r2SCAN+U run on cubic AlFeSr2O6 [Fm-3m] finished: maximum on-site magnetic moment = 2.70 Bohr magnetons, magnetisation μ_0M = 0.00 T, abs(P(E_F)) = 0.00 %, FM stabilisation energy against the most favourable competing order = -5 meV per magnetic atom
r²SCAN run on rock salt MnO [Fm-3m] finished: maximum on-site magnetic moment = 4.17 Bohr magnetons, magnetisation μ_0M = 0.00 T, FM stabilisation energy against the most favourable competing order = -116.5 meV per magnetic atom; vs experimental value: ordered moment 5 μB (for Mn, neutron diffraction)